DFT results

Q: What does DD-r2SCAN give for Sn on Si's site in diamond cubic Si (Fd-3m) (in its lowest form at each charge)?
A: The triply degenerate eigenvalue of the elastic dipole tensor (q = 0, > 0 for dilatation of the crystal) is 7.2 eV.